compound; method; remark; segregation energy from its most stable site in bulk Cu (negative if bound) [eV]
Zr diffusion along the Σ13 (320)[001] symmetric tilt grain boundary in fcc Cu; PBEsol; the same calculation in r2SCAN missed its lab check; -1.28